Calculated properties

Ti8CO (Fm-3m) | WC (remark: doubtful: it includes the strain energy of another functional's geometry) | ΔE_mix vs. Pm-3m Ti4O and Pm-3m Ti4C: -24.69 meV per atom